Q: What does r2SCAN give for Cr2PdNi3P3 (Amm2, No. 38)?
A: The avg. distance from Cr to its 11 NNs is 2.621 Å.